Formula, Symmetry, Case, Method, Remark, B_0 [GPa], lab value
Cu, Fm-3m, -, EAM (force field), -, 138, bulk modulus 140 GPa (fcc)
IBrCl2, P-1, -, r²SCAN+D3(BJ), -, 10, -
Na2LaYSe4, P2/m, -, PBEsol, -, 39, -
MgAg6Al, P4/mmm, -, GAM, -, 76, -
VWFe4, F-43m, -, r2SCAN, -, 195, -
Sc5IrGa2, I4/mmm, -, PBEsol, -, 95, -
NbNi2Al5, I4/mmm, -, HSE06, -, 146, -
ZrTaNi2Au2Al2, P3m1, -, PET-OMat-S (machine-learned potential), -, 150, -
AgFe2SbTe4, I-42m, -, PBEsol, not the ground state, 40, -
Pd2Fe3Ni2, R3m, -, SevenNet-0 (machine-learned potential), -, 120, -
C15 ScIr2, -, -, CHGNet 0.3.0 (machine-learned potential), -, 227, -
Cs2NaTa3O9, P-3m1, -, PBEsol, -, 197, -
ScSiSe3, P-31m, -, rVV10, -, 32, -
C10H16N2O3Se4, C2/c, -, rVV10, -, 12, -
Zr8Co6PdPt, P2/m, -, EAM (force field), -, 137, -
HgIrF6, R-3, -, PBEsol, -, 27, -
CaYIr2Ga, Imm2, -, MACE-MPA-0 (machine-learned potential), -, 105, -
TaMoCo5Ru, P4/mmm, -, PBEsol, -, 287, -
HgInPTe, R3m, -, SOGGA, -, 54, -
LaAu2Cd2, I4/mmm, on the lattice of LaAu2Zn2, HSE06, -, 130, -
AsI2, P-1, -, r²SCAN+D3(BJ), -, 9, -
SrRh2O6, P-31m, -, r2SCAN, doubtful, 103, -
Au2PbGa2, P63/mmc, -, MACE-MPA-0 (machine-learned potential), -, 57, -
AuCu4, I4/mmm, -, r2SCAN, -, 158, -
Ca3Hg2As4, C2/m, -, PBEsol, -, 50, -
VMoPt8, P4/m, -, HSE06, -, 285, -
Co5PdFe2, R3m, -, SevenNet-l3i5 (machine-learned potential), -, 150, -
Pt4In3Sn, Fmmm, on the lattice of Pt4In3Ga, PBEsol, -, 202, -
HfAgSi2, P4/nmm, -, PBEsol, -, 136, -
Cd3Zn2Se4Te, R3m, -, PBEsol, -, 52, -
LiLuRhSb, F-43m, -, BLYP, -, 88, -
InAl3P3As, P3m1, -, PBEsol, -, 77, -